Computed values

HSE06 hybrid DFT run on V_As–2H complex near the Al2O3/Ga-terminated GaAs(001) interface, 1.7 Å into the GaAs from interface 1, the upper cation-terminated (001) face of GaAs against Al2O3 (remark: one site in one model; includes a wider rearrangement of the stack; this method missed its lab check) finished: E(+1/0) − E_V, with E_V of GaAs = 0.34 eV, E(0/-1) − E_V, with E_V of GaAs = 0.42 eV